Crystal  Space group  Method  Orbital moment μL of Fe for spins parallel to [0.52 0 1] [μB]  Fe orbital moment for magnetization along the b axis [μB]
monoclinic Fe1 Mg2 Na3 O6  C2/m  r2SCAN+SOC  0.005  0.007